- CuAsSeTe [R-3m, no. 166]: r2SCAN+D3(BJ) hole mass (harmonic mean over directions) 0.358 m_e